When CuSiAsTe (R3m) is calculated with r2SCAN, the theoretical band gap is 0.00 eV.